{"formula": "cubic Ti3HgN", "sg": "Pm-3m", "xc": "DFT (PBE)", "E_f [eV per atom]": -0.87}